Calculated properties

With DFT (r2SCAN), we obtain for a Zn atom (bonded to 4 O; 3.43 Å from the defect) at interstitial H (charge -1; as a hydroxyl; nearest metals Zn at 2.3 Å, In at 2.5 Å, Zn at 2.6 Å, In at 2.8 Å and In at 2.8 Å) in amorphous indium gallium zinc oxide with an atomic ratio of In:Ga:Zn = 2:1:3 (remark: such values missed their lab check; a learned potential made the glass; it may ionize in a larger cell; metals trap two of the electrons, and in HSE06 such forms are almost never as stable as charge +1) a ⁶⁷Zn quadrupolar coupling constant C_Q of 12.5 MHz and an electric field gradient asymmetry parameter of 0.38.

With LAK on r2SCAN geometries, we obtain for a Zn atom (bonded to 4 O; 3.56 Å from the defect) at an O vacancy holding two H (charge 0; as two H on metals; the missing O was bonded to 4 Zn; nearest metals Zn at 1.9 Å, Zn at 1.9 Å, Zn at 2.3 Å, Zn at 2.4 Å and Zn at 3.1 Å) in indium zinc oxide (amorphous, 1 In per 5 Zn) (remark: such values missed their lab check; a learned potential made the glass) a ⁶⁷Zn quadrupolar coupling constant C_Q of 23.6 MHz.

Calculations on a Zn atom (bonded to 4 O; 3.39 Å from the defect) at an O vacancy (charge +2; the missing O was bonded to 4 Zn; nearest metals Zn at 2.1 Å, Zn at 2.4 Å, Zn at 2.5 Å, Zn at 2.5 Å and Zn at 3.0 Å) in gallium zinc oxide (amorphous, 1 Ga per 5 Zn) with DFT (r2SCAN) (remark: such values missed their lab check; a learned potential made the glass) yield a ⁶⁷Zn quadrupolar coupling constant C_Q of 34.1 MHz and an electric field gradient asymmetry parameter of 0.45.

Calculations on a Zn atom (bonded to 5 O; to 4 O without the defect; 3.22 Å from the defect) at an O vacancy (charge 0; the missing O was bonded to 2 Ga and 1 Zn; nearest metals Zn at 1.5 Å, Ga at 1.9 Å, Ga at 2.4 Å, Ga at 2.9 Å and Zn at 3.2 Å) in gallium zinc oxide (amorphous, 1 Ga per 2 Zn) with LAK on r2SCAN geometries (remark: such values missed their lab check; a learned potential made the glass; includes a lasting rearrangement of the glass) yield a ⁶⁷Zn quadrupolar coupling constant C_Q of -9.0 MHz.

With HSE06 on r2SCAN geometries, we obtain for a Zn atom (bonded to 4 O; 3.57 Å from the defect) at an O vacancy holding two H (charge 0; as one H on metal and a hydroxyl; the missing O was bonded to 2 In and 1 Ga; nearest metals Ga at 1.9 Å, In at 2.3 Å, In at 2.5 Å, Zn at 3.2 Å and Zn at 3.8 Å) in amorphous In-Ga-Zn oxide (In:Ga:Zn = 5:1:6) (remark: such values missed their lab check; a learned potential made the glass; it may ionize in a larger cell) a ⁶⁷Zn quadrupolar coupling constant C_Q of -20.0 MHz.

With LAK on r2SCAN geometries, we obtain for a Zn atom (bonded to 4 O; 2.57 Å from the defect) at interstitial H (charge +1; as a hydroxyl; nearest metals Ga at 2.4 Å, Zn at 2.6 Å, Ga at 2.7 Å, Zn at 2.9 Å and Ga at 3.1 Å) in gallium zinc oxide (amorphous, 1 Ga per 1 Zn) (remark: such values missed their lab check; a learned potential made the glass) a ⁶⁷Zn quadrupolar coupling constant C_Q of 7.1 MHz.

Calculations on a Zn atom (bonded to 4 O; 2.91 Å from the defect) at interstitial H (charge -1; as a hydroxyl; nearest metals Zn at 2.5 Å, Ga at 2.5 Å, Ga at 2.6 Å, Ga at 2.6 Å and Ga at 2.8 Å) in gallium zinc oxide (amorphous, 5 Ga per 1 Zn) with HSE06 on r2SCAN geometries (remark: such values missed their lab check; a learned potential made the glass; metals trap two of the electrons) yield a ⁶⁷Zn quadrupolar coupling constant C_Q of -49.1 MHz.

Calculations on a Zn atom (bonded to 4 O; 3.92 Å from the defect) at an O vacancy (charge +2; the missing O was bonded to 4 In and 1 Zn; nearest metals In at 2.3 Å, In at 2.3 Å, Zn at 2.4 Å, In at 2.4 Å and In at 2.5 Å) in indium zinc oxide (amorphous, 2 In per 1 Zn) with HSE06 on r2SCAN geometries (remark: such values missed their lab check; a learned potential made the glass; the sign means little, as η is near 1) yield a ⁶⁷Zn quadrupolar coupling constant C_Q of -19.1 MHz.

With HSE06 on r2SCAN geometries, we obtain for a Zn atom (neighbours O at 1.91, 2.23 and 2.26 Å; H at 1.73 Å; nearest metal Ga at 2.91 Å; 1.73 Å from the defect) at an O vacancy holding two H (charge 0; as two H on metals; the missing O was bonded to 1 In, 1 Ga and 1 Zn; nearest metals Zn at 2.1 Å, Ga at 2.2 Å, In at 2.6 Å, Ga at 2.8 Å and Zn at 3.1 Å) in amorphous In-Ga-Zn oxide (In:Ga:Zn = 1:4:1) (remark: such values missed their lab check; a learned potential made the glass) a ⁶⁷Zn quadrupolar coupling constant C_Q of -35.5 MHz and an electric field gradient asymmetry parameter of 0.86.

Calculations on a Zn atom (bonded to 4 O; 3.11 Å from the defect) at an O vacancy holding one H (charge +1; as H on metal; the missing O was bonded to 2 In and 2 Zn; nearest metals In at 1.9 Å, Zn at 2.0 Å, Zn at 2.2 Å, In at 3.0 Å and Ga at 3.0 Å) in amorphous indium gallium zinc oxide with an atomic ratio of In:Ga:Zn = 1:1:4 with LAK on r2SCAN geometries (remark: such values missed their lab check; a learned potential made the glass) yield a ⁶⁷Zn quadrupolar coupling constant C_Q of 16.4 MHz.

Calculations on a Zn atom (neighbours O at 1.89, 1.93, 1.99 and 2.07 Å; nearest metal Zn at 2.82 Å; 2.58 Å from the defect) at interstitial H (charge +1; as a hydroxyl; nearest metals Zn at 2.3 Å, Zn at 2.3 Å, Zn at 2.6 Å, Zn at 2.9 Å and In at 3.0 Å) in indium zinc oxide (amorphous, 1 In per 1 Zn) with LAK on r2SCAN geometries (remark: such values missed their lab check; a learned potential made the glass) yield a ⁶⁷Zn quadrupolar coupling constant C_Q of 23.3 MHz and an electric field gradient asymmetry parameter of 0.85.

Calculations on a Zn atom (bonded to 4 O; 2.30 Å from the defect) at interstitial H (charge +1; as a hydroxyl; nearest metals Zn at 2.3 Å, In at 2.4 Å, In at 2.4 Å, In at 2.6 Å and In at 3.7 Å) in indium zinc oxide (amorphous, 5 In per 1 Zn) with DFT (r2SCAN) (remark: such values missed their lab check; a learned potential made the glass) yield a ⁶⁷Zn quadrupolar coupling constant C_Q of 26.2 MHz and an electric field gradient asymmetry parameter of 0.50.